According to MEAM (force field), CuCo(10-10) (No. 194) (8.6 Å thick) has a γ$_{surf}$ of 1.56 J/m2.